crystal, symmetry, system, functional, remark, result
ordered Mg0.5Cd0.5SiAs2, I-4, hole self-trapping, r²SCAN, no self-trapped carrier was found, E_trap 0.00 eV
orthorhombic BaSi2, Pnma, -, r²SCAN with HSE06 band edges, -, n-type doping limit below the CBM -0.69 eV
Cu2HgSiTe2Se2, C2, Hg vacancy, r²SCAN+rVV10 with HSE06 band edges, further charges may be stable, trap level Et − Ev (-2/-1) 0.12 eV; trap depth Ec − Et (-2/-1) 0.71 eV
Ga2GeSe, I-42d, N_Ge, r²SCAN with HSE06 band edges, -, trap level Et − Ev (-1/+1) 0.97 eV; trap depth Ec − Et (-1/+1) 0.22 eV
rock-salt HNa, -, Schottky pair, r²SCAN, -, "formation energy E_f with isolated, fully charged constituents 1.97 eV"
La2Ti3VO10, I-4m2, "(101) surface, ending in La over O", r²SCAN, -, vacuum work function 2.84 eV
CrVO4-type InO4P, -, "(112) surface, O-terminated, with O and O beneath, from the bulk band edges", r²SCAN, -, EA 4.99 eV
strontium bismuth oxide SrBi2O6, P-31m, "Bi_Sr, assuming phase equilibrium with the bulk decomposition products", r²SCAN with HSE06 band edges, further charges may be stable, defect formation energy E^f for a mid-gap Fermi level -0.46 eV
ferroelectric Al2BaO4, -, "(10-11) surface, terminated by 3 O, with Al beneath, from the bulk band edges", r²SCAN, -, IP 6.07 eV
barium platinum oxide Ba5Pt2O9, P321, "Va_Ba, at (0, 0, 0), Wyckoff 1a", HSE, further charges may be stable, trap level Et − Ev (-2/-1) 0.77 eV; trap depth Ec − Et (-2/-1) 2.91 eV
calcium indium phosphide Ca3InP3, Pnma, "(001) surface, Ca-terminated, with Ca and P beneath, from the bulk band edges", HSE, -, IP 3.00 eV
tantalum rhodium phosphide TaRhP, Pnma, "(100) surface, Ta-terminated, with Rh beneath", r²SCAN, -, outward relaxation of surface Ta atoms relative to the slab center -0.49 Å
zinc-blende GaAs, F-43m, Zn on Ga's site next to a vacancy of Ga, HSE, Zn_Ga–v_Ga can rearrange into a lower defect, total magnetization for charge state q = -3 1 Bohr magnetons; total magnetization for charge state q = -4 0 Bohr magnetons
ordered CaTe0.2Se0.8, I4/m, "(110) surface, terminated by half a plane of CaTe, with CaSe beneath", r²SCAN+rVV10, -, outward relaxation of surface Ca atoms relative to the slab center -0.20 Å; outward relaxation of surface Te atoms relative to the slab center 0.27 Å
gold indium telluride AuInTe2, Pccm, -, r²SCAN+rVV10, -, energy cost of exfoliation per unit area (ΔE_exf) 18.8 meV Å⁻²; exfoliation energy per atom 121 meV/atom; exfoliation energy relative to a lower-energy bulk stacking 20.9 meV Å⁻²
alpha-Al2O3, -, H_i–Va_Al pair, HSE, the host may rearrange around v_Al–H_i(-4); v_Al–H_i(-4) may not be converged; v_Al can rearrange into a lower defect, "complex binding energy (n-type limit, EF = Ec, energy released on pairing) -0.74 eV"
w-AlN, -, O_N–Ge_Al pair, HSE, shallow levels aren't counted, highest stable charge state 2 e; most negative thermodynamically stable charge state -2 e
barium bismuth oxide Ba2Bi2O7, Imma, "Mn_Bi, site multiplicity 4, Wyckoff letter b, coordinates 0, 0, 0.5", r²SCAN with HSE06 band edges, further charges may be stable, unpaired electron count at charge +2 2; unpaired electron count at charge +1 1
iron niobium sulfide FeNb4S8, P63/mmc, "(0001) surface, terminated by 4 S, with 4 Nb beneath", r²SCAN, -, vacuum work function 6.15 eV
BaSrCa2Se4, P2/m, "(10-1) surface, ending in BaCaSe2 over Se, from the bulk band edges", HSE, -, EA 1.96 eV
calcium copper arsenide CaCuAs, P63/mmc, "Ge_As, Δμ at the growth limit of lowest defect ΔHf", r²SCAN with HSE06 band edges, -, energy of formation for net charge 0 with the electron chemical potential at the VBM -0.04 eV; energy of formation for net charge -1 with the electron chemical potential at the VBM -0.04 eV
intermetallic YPdIn, P-62m, "neutral Va_Y, Y-rich chemical potentials", r²SCAN, -, E_f 3.33 eV
Lu2O7Si2, P21/c, "(010) surface, O-terminated, with O and Lu beneath, from the bulk band edges", r²SCAN, -, IP 7.59 eV
intermetallic Hf2Cd, I4/mmm, "(101) surface, terminated by half a plane of Cd, with Hf beneath", r²SCAN, -, vacuum work function 3.89 eV